{"compound": "IrCp(CO)2/O2/NH3 thermal ALD process for Ir on Ir(111)", "system": "doses: 10 Pa for 2 s then 100 Pa for 10 s then 100 Pa for 10 s, with 5 s purges", "method": "a mean-field microkinetic model on rev-vdW-DF2 (worse than guessing on published processes)", "remark": "this model missed its lab check; the precursor already loosens a ligand as it lands; the model has no sink for the precursor's carbon, so any that stays limits growth; self-limited growth", "net Ir atom uptake per ALD cycle at 300 °C [atoms/nm²]": 4.6}